Calculated properties

Q: What does HISS give for As_Ga near the Al2O3/cation-terminated In0.5Ga0.5As(001) interface (distance into In0.5Ga0.5As from interface 1 of 0.6 Å, interface 1 being the upper (001) face of In0.5Ga0.5As with cation termination, against Al2O3, neighbours 2 As + 2 O) (remark: one site in one model; one charge is only metastable; the same calculation in HSE06 missed its lab check)?
A: The ε(-1/-2) − E_VBM, In0.5Ga0.5As is 1.92 eV.